MN15 gives Cd1 Se1 Te3 Zn3 (Pmm2) (remark: doubtful: it includes the strain energy of another functional's geometry) an energy of mixing from CdZn3Se4 and CdZn3Te4 in the Pmm2 structure of 15.65 meV/atom.